crystal & symmetry & theory & result \\
\hline
Ca4GdBi3 & P-31m & r²SCAN & net magnetic moment μ 0.03 μB per atom \\
As4Ge2MgZn & I-4 & r²SCAN+rVV10 & V/N 23.4 Å^3/atom \\